Na2AgAuTeSe (space group Pmm2); DFT (PBE); energy of mixing from Na2Ag2TeSe and Na2Au2TeSe in the P4mm structure -7.512 meV/atom